First-principles data

cesium silver chromium selenide (Cs$_{2}$Ag$_{2}$CrSe$_{4}$) [Ibam], double counting: following, kelvin: 600 by PBEsol+DMFT at 600 K => magnetic-ion share of the DOS at whichever edge of that gap has the smaller share 0.0 %
manganese technetium bromide (MnTcBr$_{6}$) [P312], double counting: following, kelvin: 600 by PBEsol+DMFT at 600 K => magnetic-ion share of the DOS at whichever edge of that gap has the smaller share 26 %
Zn2Cr3O8 [R-3m], double counting: following, kelvin: 600 by PBEsol+DMFT at 600 K => magnetic-ion share of the DOS at whichever edge of that gap has the smaller share 67 %
RuFeO$_{3}$F$_{2}$ [P-1], double counting: following, kelvin: 600 by PBEsol+DMFT at 600 K => magnetic-ion share of the DOS at whichever edge of that gap has the smaller share 49 %
MnV2O4 [I41/a], double counting: following, kelvin: 600 by PBEsol+DMFT at 600 K => magnetic-ion share of the DOS at whichever edge of that gap has the smaller share 85 %
potassium sodium nickel oxide (KNaNi$_{2}$O$_{4}$) [C2/m], double counting: following, kelvin: 600 by PBEsol+DMFT at 600 K => magnetic-ion share of the DOS at whichever edge of that gap has the smaller share 49 %
titanium chloride (TiCl$_{2}$) [P-3m1], double counting: following, kelvin: 600 by PBEsol+DMFT at 600 K => magnetic-ion share of the DOS at whichever edge of that gap has the smaller share 92 %
barium iron titanium oxide (Ba$_{4}$Fe$_{3}$TiO$_{12}$) [Im-3], double counting: following, kelvin: 600 by PBEsol+DMFT at 600 K => magnetic-ion share of the DOS at whichever edge of that gap has the smaller share 48 %